Computed values

| crystal | symmetry | theory | remark | result |
|---|---|---|---|---|
| HgZnSeS | #9 | r2SCAN | - | hole mass (harmonic mean over directions) 0.183 m_e; highest zone-centre vibration of the computed cell 304.4 cm⁻¹; energy of mixing from HgZnS2 and HgZnSe2 in the I-42d structure 3.495 meV/atom |
| RbAg3Te2 | P-3m1 | r2SCAN+D4 | - | hole mass (harmonic mean over directions) 0.503 m_e |
| YHSeS | #6 | rVV10 | - | hole mass (harmonic mean over directions) 0.562 m_e; shear modulus (Hill average) 16.92 GPa; Young's modulus (Hill average) 42.50 GPa; highest zone-centre vibration of the computed cell 2521 cm⁻¹; energy of mixing from YHSe2 and YHS2 in the Pmn21 structure 9.745 meV/atom; Poisson's ratio (Hill average) 0.256 |
| RbNaCdSe$_{2}$ | #119 | LDA | - | hole mass (harmonic mean over directions) 0.421 m_e |
| Mg$_{3}$ZnSe$_{4}$ | #8 | PBEsol+U | - | hole mass (harmonic mean over directions) 0.451 m_e |
| KIrS$_{2}$ | #164 | PBEsol | - | hole mass (harmonic mean over directions) 0.905 m_e; shear modulus (Hill average) 41.54 GPa; Young's modulus (Hill average) 105.7 GPa; elastic constant C11 165.6 GPa; elastic constant C12 58.89 GPa |
| InGa$_{5}$AlP$_{7}$ | #160 | r2SCAN | - | hole mass (harmonic mean over directions) 0.357 m_e |
| Al$_{5}$P$_{4}$Sb | #82 | r2SCAN | - | hole mass (harmonic mean over directions) 0.355 m_e |
| AgGaSnO$_{4}$ | #82 | PBEsol | doubtful | hole mass (harmonic mean over directions) 2.912 m_e |
| NiZrF$_{6}$ | #148 | HISS | doubtful | hole mass (harmonic mean over directions) 7.235 m_e |
| BaGe$_{2}$I$_{6}$ | #166 | rVV10 | - | hole mass (harmonic mean over directions) 2.136 m_e; shear modulus (Hill average) 8.22 GPa; Young's modulus (Hill average) 21.26 GPa; elastic constant C11 30.74 GPa; elastic constant C12 11.51 GPa |
| CsLiCdTeSe | C2221 | PBEsol | - | hole mass (harmonic mean over directions) 0.490 m_e; shear modulus (Hill average) 10.94 GPa; Young's modulus (Hill average) 28.08 GPa; highest zone-centre vibration of the computed cell 311.3 cm⁻¹; energy of mixing from CsLiCdTe2 and CsLiCdSe2 in the I-4m2 structure 9.097 meV/atom; Poisson's ratio (Hill average) 0.283 |
| CaPbSn$_{2}$Te$_{4}$ | #10 | r2SCAN | doubtful | hole mass (harmonic mean over directions) 0.087 m_e |
| Ba$_{2}$ZrMnO$_{6}$ | #225 | AM05+U+SOC | not the ground state; doubtful | hole mass (harmonic mean over directions) 1.206 m_e |
| Pb3HgSn2S6 | C2/m | r2SCAN | - | hole mass (harmonic mean over directions) 0.166 m_e |
| NbIrSn | #216 | HSE06 | doubtful | hole mass (harmonic mean over directions) 0.657 m_e |
| Zn$_{7}$S$_{2}$Se$_{3}$Te$_{2}$ | #160 | PBEsol | - | hole mass (harmonic mean over directions) 0.230 m_e |
| InGa3Al2P2As4 | P1 | LDA | - | hole mass (harmonic mean over directions) 0.169 m_e; energy of mixing from Ga2AlPAs2 and In2AlPAs2 in the Cm structure 8.556 meV/atom |
| MgLiCuSnSe$_{4}$ | #82 | HSE06 | - | hole mass (harmonic mean over directions) 0.458 m_e; energy of mixing from MgCu2SnSe4 and MgLi2SnSe4 in the I-4 structure 5.818 meV/atom |
| MgCdGe$_{2}$P$_{4}$ | #82 | SCAN | - | hole mass (harmonic mean over directions) 0.275 m_e |
| In$_{2}$GaAl$_{2}$N$_{5}$ | #44 | r2SCAN | - | hole mass (harmonic mean over directions) 0.440 m_e |
| HgCd$_{3}$STe$_{3}$ | #160 | r2SCAN | doubtful: the gap is so narrow that the bands may be inverted | hole mass (harmonic mean over directions) 0.094 m_e |
| BaSrCa2Si2 | Pmn21 | PBEsol | doubtful: the gap is so narrow that the bands may be inverted | hole mass (harmonic mean over directions) 0.264 m_e |
| ZnSc$_{2}$ZrN$_{4}$ | #82 | r2SCAN | - | hole mass (harmonic mean over directions) 1.983 m_e |
| Gd$_{3}$KNa$_{2}$S$_{6}$ | #12 | HSE06 | - | hole mass (harmonic mean over directions) 0.518 m_e; shear modulus (Hill average) 28.41 GPa; Young's modulus (Hill average) 70.37 GPa; largest spin moment on one atom 7.015 μB; Poisson's ratio (Hill average) 0.238; longitudinal speed of sound in a polycrystal 4.432 km/s |
| Sc2In2YN5 | R3m | TASK | - | hole mass (harmonic mean over directions) 0.434 m_e |
| Al$_{7}$P$_{3}$As$_{3}$Sb | #160 | r2SCAN | - | hole mass (harmonic mean over directions) 0.299 m_e |
| BaSrI$_{2}$Br$_{2}$ | #31 | mTASK | - | hole mass (harmonic mean over directions) 1.093 m_e |
| Ga$_{2}$AlBN$_{4}$ | #111 | PBEsol | - | hole mass (harmonic mean over directions) 0.613 m_e; shear modulus (Hill average) 140.7 GPa; Young's modulus (Hill average) 349.7 GPa; elastic constant C11 357.0 GPa; elastic constant C12 160.5 GPa |
| Mg2ZrGeN4 | Pmn21 | r2SCAN | doubtful | hole mass (harmonic mean over directions) 3.057 m_e |
| RbKMg2Sb2 | P4mm | vdW-DF2 | doubtful | hole mass (harmonic mean over directions) 0.552 m_e |
| ZnLa$_{2}$SiO$_{6}$ | #148 | r2SCAN | doubtful | hole mass (harmonic mean over directions) 1.358 m_e |